Simulation summary

Within PBEsol on HSE06 geometries, substitutional C on the O site neighboring substitutional Nb on the Hf site in monoclinic HfO2 (P21/c) (charge -2, spin 1/2, on the O site with 4 Hf at a mean 2.20 Å, about C1 symmetry, nucleus: Hf with 6 O at 2.06 to 2.27 Å and 1 C at 2.20 Å, 3.43 Å from the atom with the most spin) (remark: hardly checked against measurements for such a metal; the isotropic part lacks core polarization) is found to have a Hf-177 isotropic HFCC of 10.8 MHz and an axial part (A∥ − A_iso)/2 of the ¹⁷⁷Hf hyperfine tensor of -0.77 MHz.
Within HSE, substitutional Y on the Hf site in ordered Hf0.5Zr0.5O2 (Pc) (polar orthorhombic phase, Hf and Zr in alternate (001) planes, charge 0, spin 1/2, about C1 symmetry, nucleus: Hf with 7 O at 2.09 to 2.21 Å, 2.13 Å from the atom with the most spin) (remark: a lower, rearranged state exists; the defect's images may have set the spin's place; the isotropic part lacks core polarization) is found to have a Hf-177 isotropic HFCC of -17.3 MHz and an axial part (A∥ − A_iso)/2 of the ¹⁷⁷Hf hyperfine tensor of -0.58 MHz.